formula & case & functional & remark & solution energy (taking up wurtzite ZnO and giving off monoclinic HfO2) [eV per Zn] \\
\hline
Pca2_1 Hf0.5Zr0.5O2 (001) slab in vacuum (6 cation layers) & polar axis c, Hf and Zr in alternate planes, 1×2 cell, with 2 × (OH⁻ added on the positive face and H⁺ added on the negative face), doped with 1 Zn for Hf and 1 O vacancy per 53 Å² cell, dopants in the outermost cation layer at the polarization's positive face & one-shot HSE06 on r2SCAN+rVV10 orbitals and geometries & not checked against measurements; the doped film is only metastable & 0.365 \\